{"formula": "NbBeB", "sg": "I4_1md", "xc": "PBEsol, harmonic", "PBEsol frequency of the lowest zone-center optical mode (imaginary given as negative) [cm^-1]": 224, "highest Γ-point phonon frequency without LO-TO splitting (PBEsol) [cm^-1]": 842, "lowest phonon frequency at cell-doubling q-points (PBEsol, negative if imaginary) [cm^-1]": 149, "most negative imaginary-mode wavenumber calculated with the PBEsol functional (0 if none) [cm^-1]": 0, "highest phonon frequency calculated with PBEsol [cm^-1]": 860, "centroid of the PBEsol phonon density of states [cm^-1]": 491}
{"formula": "Au2TlPb3", "sg": "P-4m2", "xc": "PBEsol, harmonic", "PBEsol frequency of the lowest zone-center optical mode (imaginary given as negative) [cm^-1]": 32, "highest Γ-point phonon frequency without LO-TO splitting (PBEsol) [cm^-1]": 105, "lowest phonon frequency at cell-doubling q-points (PBEsol, negative if imaginary) [cm^-1]": 17, "most negative imaginary-mode wavenumber calculated with the PBEsol functional (0 if none) [cm^-1]": 0, "highest phonon frequency calculated with PBEsol [cm^-1]": 106, "centroid of the PBEsol phonon density of states [cm^-1]": 64}
{"formula": "Li2TaP2", "sg": "P-3m1", "xc": "PBEsol, harmonic", "PBEsol frequency of the lowest zone-center optical mode (imaginary given as negative) [cm^-1]": 182, "highest Γ-point phonon frequency without LO-TO splitting (PBEsol) [cm^-1]": 470, "lowest phonon frequency at cell-doubling q-points (PBEsol, negative if imaginary) [cm^-1]": 53, "most negative imaginary-mode wavenumber calculated with the PBEsol functional (0 if none) [cm^-1]": 0, "highest phonon frequency calculated with PBEsol [cm^-1]": 499, "centroid of the PBEsol phonon density of states [cm^-1]": 286}
{"formula": "LiHo(CO3)2", "sg": "R-3", "case": "element: Li", "xc": "PBEsol, harmonic", "PBEsol frequency of the lowest zone-center optical mode (imaginary given as negative) [cm^-1]": 75, "highest Γ-point phonon frequency without LO-TO splitting (PBEsol) [cm^-1]": 1432, "lowest phonon frequency at cell-doubling q-points (PBEsol, negative if imaginary) [cm^-1]": -5, "highest phonon frequency calculated with PBEsol [cm^-1]": 1551}
{"formula": "Ta2N3", "sg": "P-4m2", "xc": "PBEsol, harmonic", "PBEsol frequency of the lowest zone-center optical mode (imaginary given as negative) [cm^-1]": 129, "highest Γ-point phonon frequency without LO-TO splitting (PBEsol) [cm^-1]": 786, "lowest phonon frequency at cell-doubling q-points (PBEsol, negative if imaginary) [cm^-1]": 80, "most negative imaginary-mode wavenumber calculated with the PBEsol functional (0 if none) [cm^-1]": 0, "highest phonon frequency calculated with PBEsol [cm^-1]": 809, "centroid of the PBEsol phonon density of states [cm^-1]": 418}
{"formula": "rock-salt ThSe", "case": "at: X", "xc": "PBEsol, harmonic", "PBEsol frequency of the lowest zone-center optical mode (imaginary given as negative) [cm^-1]": 197, "highest Γ-point phonon frequency without LO-TO splitting (PBEsol) [cm^-1]": 197, "lowest phonon frequency at cell-doubling q-points (PBEsol, negative if imaginary) [cm^-1]": 27, "most negative imaginary-mode wavenumber calculated with the PBEsol functional (0 if none) [cm^-1]": 0, "highest phonon frequency calculated with PBEsol [cm^-1]": 200, "centroid of the PBEsol phonon density of states [cm^-1]": 132}
{"formula": "Ti2AuBe2", "sg": "P4/mbm", "case": "element: Au", "xc": "PBEsol, harmonic", "PBEsol frequency of the lowest zone-center optical mode (imaginary given as negative) [cm^-1]": 83, "highest Γ-point phonon frequency without LO-TO splitting (PBEsol) [cm^-1]": 609, "lowest phonon frequency at cell-doubling q-points (PBEsol, negative if imaginary) [cm^-1]": -46, "most negative imaginary-mode wavenumber calculated with the PBEsol functional (0 if none) [cm^-1]": -46, "highest phonon frequency calculated with PBEsol [cm^-1]": 609}
{"formula": "Ho3MgC", "sg": "Pm-3m", "case": "at: R", "xc": "PBEsol, harmonic", "PBEsol frequency of the lowest zone-center optical mode (imaginary given as negative) [cm^-1]": 75, "highest Γ-point phonon frequency without LO-TO splitting (PBEsol) [cm^-1]": 234, "lowest phonon frequency at cell-doubling q-points (PBEsol, negative if imaginary) [cm^-1]": 25, "most negative imaginary-mode wavenumber calculated with the PBEsol functional (0 if none) [cm^-1]": 0, "highest phonon frequency calculated with PBEsol [cm^-1]": 432, "centroid of the PBEsol phonon density of states [cm^-1]": 161}
{"formula": "RbOH·H2O", "sg": "Cmc2_1", "xc": "PBEsol, harmonic", "PBEsol frequency of the lowest zone-center optical mode (imaginary given as negative) [cm^-1]": 46, "highest Γ-point phonon frequency without LO-TO splitting (PBEsol) [cm^-1]": 3521, "lowest phonon frequency at cell-doubling q-points (PBEsol, negative if imaginary) [cm^-1]": 34, "most negative imaginary-mode wavenumber calculated with the PBEsol functional (0 if none) [cm^-1]": 0, "highest phonon frequency calculated with PBEsol [cm^-1]": 3522, "centroid of the PBEsol phonon density of states [cm^-1]": 912}
{"formula": "LuCuSi", "sg": "P6_3/mmc", "xc": "PBEsol, harmonic", "PBEsol frequency of the lowest zone-center optical mode (imaginary given as negative) [cm^-1]": -77, "highest Γ-point phonon frequency without LO-TO splitting (PBEsol) [cm^-1]": 355, "lowest phonon frequency at cell-doubling q-points (PBEsol, negative if imaginary) [cm^-1]": 19, "most negative imaginary-mode wavenumber calculated with the PBEsol functional (0 if none) [cm^-1]": -77, "highest phonon frequency calculated with PBEsol [cm^-1]": 370}
{"formula": "HfAuGa", "sg": "F-43m", "case": "element: Au", "xc": "PBEsol, harmonic", "PBEsol frequency of the lowest zone-center optical mode (imaginary given as negative) [cm^-1]": 157, "highest Γ-point phonon frequency without LO-TO splitting (PBEsol) [cm^-1]": 175, "lowest phonon frequency at cell-doubling q-points (PBEsol, negative if imaginary) [cm^-1]": 64, "most negative imaginary-mode wavenumber calculated with the PBEsol functional (0 if none) [cm^-1]": 0, "highest phonon frequency calculated with PBEsol [cm^-1]": 194, "centroid of the PBEsol phonon density of states [cm^-1]": 137}
{"formula": "K2PtO", "sg": "P4/mmm", "xc": "PBEsol, harmonic", "PBEsol frequency of the lowest zone-center optical mode (imaginary given as negative) [cm^-1]": 50, "highest Γ-point phonon frequency without LO-TO splitting (PBEsol) [cm^-1]": 768, "lowest phonon frequency at cell-doubling q-points (PBEsol, negative if imaginary) [cm^-1]": 14, "most negative imaginary-mode wavenumber calculated with the PBEsol functional (0 if none) [cm^-1]": 0, "highest phonon frequency calculated with PBEsol [cm^-1]": 768, "centroid of the PBEsol phonon density of states [cm^-1]": 163}